Calculated properties

crystal  space group  method  theoretical band gap E<sub>g</sub> [eV]
FeGaRuO6  P-31c  DFT-HSE06  0.0
YZn<sub>11</sub>Al  C2/m, monoclinic  DFT-r2SCAN  0.0
Yb<sub>2</sub>Ru<sub>3</sub>RhSi<sub>4</sub>  P-4m2, tetragonal  DFT-r2SCAN  0.0
Li<sub>4</sub>Pu<sub>3</sub>HfS<sub>8</sub>  R-3m, rhombohedral  DFT-r2SCAN  0.0